First-principles data

crystal & space group & system & functional & Mn²⁺ emission energy (r2SCAN+U) [eV] \\
\hline
LiMgPO4 & R3 & - & r2SCAN+U, scaled to measurement & 2.45 \\
Ca2LaZn2Si2O8(AsO4) & I41/acd & - & r2SCAN+U, scaled to measurement & 1.66 \\
cesium magnesium cadmium fluoride (Cs2MgCdF6) & Fm-3m, No. 225 & - & r2SCAN+U, scaled to measurement & 2.18 \\
calcium magnesium fluoride (Ca3Mg5F16) & P2/c, No. 13 & ion: Mn2+ & r2SCAN+U, scaled to measurement & 2.41 \\
potassium magnesium zirconium fluoride (KMgZrF7) & P21/c, No. 14 & - & r2SCAN+U, scaled to measurement & 2.16 \\